Computed values

## non-crystalline SiO₂ with 4.1 surface OH groups per square nanometer, reaction O-H* + Ru(EtCp)2 → O-Ru(EtCp)* + EtCpH (Ru(EtCp)2 = bis(ethylcyclopentadienyl)ruthenium) at a full inhibitor layer of hexamethyldisilazane (bound by SiMe3(NHSiMe3) + H* → SiC3H9* + SiC3H11N; 2.8 per nm²), at a gas pressure of 10 Pa, in a 1.45 nm² simulation cell
transition-state theory on ωB97M-V//r2SCAN+rVV10 results
remark: not checked against measurements; from a constrained structure, not a true saddle; one patch of a glass that a learned potential made; the final products' energy is unknown; the slab has a lower form; with estimated vibrations
log10 of the net rate per site in s⁻¹ at 150 °C, ignoring competing reactions: -64.8
log10 of the net rate per site in s⁻¹ at 250 °C, ignoring competing reactions: -53.0
log10 of the net rate per site in s⁻¹ at 350 °C, ignoring competing reactions: -45.0

## NH₂/NH-terminated amorphous Si₃N₄ (4.3 NH₂/nm², 4.3 NH/nm²), reaction N-H* + Ru(tmm)(CO)3 → N-Ru(CO)3(tmm·H)* (Ru(tmm)(CO)3 = tricarbonyl(trimethylenemethane)ruthenium) at a full inhibitor layer of dichlorodimethylsilane (bound by SiMe2Cl2 + H* → SiC2H6Cl* + HCl; 2.6 per nm²), at a gas pressure of 10 Pa, in a 1.16 nm² simulation cell
transition-state theory on ωB97M-V//r2SCAN+rVV10 results
remark: not checked against measurements; from a constrained structure, not a true saddle; its edge-sharing tetrahedra may be unusually reactive; one patch of a glass that a learned potential made; the product can fall back, so it assumes a further step that takes 1 s; the slab has a lower form; with estimated vibrations
log10 of the net rate per site in s⁻¹ at 150 °C, ignoring competing reactions: -36.3
log10 of the net rate per site in s⁻¹ at 250 °C, ignoring competing reactions: -31.9
log10 of the net rate per site in s⁻¹ at 350 °C, ignoring competing reactions: -29.0

## bare Cu(111), reaction [C4H9S]* + HfI4 → I* + [C4H9S]HfI3 at a full inhibitor layer of butanethiol (bound by BuSH → C4H9S* + ½ H2; 6.1 per nm²), less one molecule per cell,, 1.48 nm² cell, gas at 10 Pa
transition-state theory on rev-vdW-DF2//r2SCAN+rVV10 results
remark: not checked against measurements; from a constrained structure, not a true saddle; the separated products may be too high; with estimated vibrations
log10 of the net rate per site in s⁻¹ at 150 °C, ignoring competing reactions: -14.8
log10 of the net rate per site in s⁻¹ at 250 °C, ignoring competing reactions: -12.1
log10 of the net rate per site in s⁻¹ at 350 °C, ignoring competing reactions: -10.2

## bare Ru(0001) surface, reaction HfCp(OMe)3 → C8H13HfO3* + H* (by C-H scission; HfCp(OMe)3 = (cyclopentadienyl)trimethoxohafnium) at a full inhibitor layer of acetylacetone (enol) (bound by Hacac → C5H7O2* + ½ H2; 2.5 per nm²), less one molecule per cell,, at a gas pressure of 10 Pa, in a 1.57 nm² simulation cell
transition-state theory on r2SCAN+rVV10 results
remark: not checked against measurements; an unconfirmed saddle; assumes that the H is carried off; other bonds change too; with estimated vibrations
log10 of the net rate per site in s⁻¹ at 150 °C, ignoring competing reactions: 3.5
log10 of the net rate per site in s⁻¹ at 250 °C, ignoring competing reactions: 1.8
log10 of the net rate per site in s⁻¹ at 350 °C, ignoring competing reactions: 0.5

## bare W(110) surface, reaction [C4H7O]* + Hf(MeCp)2Me(OMe) → Me* + [C4H7O]Hf(MeCp)2(OMe)* (Hf(MeCp)2Me(OMe) = methoxo(methyl)bis(methylcyclopentadienyl)hafnium) at a full inhibitor layer of butanal (bound by butanal → C4H7O* + ½ H2; 4.0 per nm²), less one molecule per cell,, at a gas pressure of 10 Pa, in a 1.48 nm² simulation cell
transition-state theory on rev-vdW-DF2//r2SCAN+rVV10 results
remark: not checked against measurements; from a constrained structure, not a true saddle; the product can fall back, so it assumes a further step that takes 1 s; with estimated vibrations
log10 of the net rate per site in s⁻¹ at 150 °C, ignoring competing reactions: -7.3
log10 of the net rate per site in s⁻¹ at 250 °C, ignoring competing reactions: -8.1
log10 of the net rate per site in s⁻¹ at 350 °C, ignoring competing reactions: -9.5

## non-crystalline Al₂O₃ with 7.2 surface OH groups per square nanometer, reaction OH* + triazole → C2H2N3* + H2O (triazole = 1,2,4-triazole), at a gas pressure of 10 Pa, in a 1.11 nm² simulation cell
transition-state theory on HSE06-D3(BJ)//r2SCAN+rVV10 results
remark: r2SCAN+rVV10 missed its lab check on sticking probabilities; a lower path may exist; includes a surface proton's move; one patch of a glass that a learned potential made; other bonds change too; the slab has a lower form
log10 of the net rate per site in s⁻¹ at 150 °C, ignoring competing reactions: -1.1
log10 of the net rate per site in s⁻¹ at 250 °C, ignoring competing reactions: 1.6
log10 of the net rate per site in s⁻¹ at 350 °C, ignoring competing reactions: 1.8
log10 of the net rate per site in s⁻¹ at 450 °C, ignoring competing reactions: 1.4

## non-crystalline HfO₂ with 6.7 surface OH groups per square nanometer, reaction OH* + aniline → NHPh* + H2O, at a gas pressure of 10 Pa, in a 1.19 nm² simulation cell
transition-state theory on HSE06-D3(BJ)//r2SCAN+rVV10 results
remark: r2SCAN+rVV10 missed its lab check on sticking probabilities; one patch of a glass that a learned potential made
log10 of the net rate per site in s⁻¹ at 150 °C, ignoring competing reactions: -0.9
log10 of the net rate per site in s⁻¹ at 250 °C, ignoring competing reactions: 2.0
log10 of the net rate per site in s⁻¹ at 350 °C, ignoring competing reactions: 2.2
log10 of the net rate per site in s⁻¹ at 450 °C, ignoring competing reactions: 2.1

## bare TiN(100), reaction Mo(NtBu)2(NMe2)2 → Mo(NtBu)2(NMe2)* + NMe2* (Mo(NtBu)2(NMe2)2 = bis(tert-butylimido)bis(dimethylamido)molybdenum) at a full inhibitor layer of 3-hexyne (bound by hexyne → C6H9* + ½ H2; 2.8 per nm²), 1.78 nm² cell, gas at 10 Pa
transition-state theory on rev-vdW-DF2//r2SCAN+rVV10 results
remark: not checked against measurements; a product has no bond to the surface, and might desorb; an unconfirmed saddle; its electronic state is in doubt; other bonds change too; the inhibitors move aside, over an unknown barrier; the product can fall back, so it assumes a further step that takes 1 s; with estimated vibrations
log10 of the net rate per site in s⁻¹ at 150 °C, ignoring competing reactions: -29.3
log10 of the net rate per site in s⁻¹ at 250 °C, ignoring competing reactions: -25.9
log10 of the net rate per site in s⁻¹ at 350 °C, ignoring competing reactions: -24.7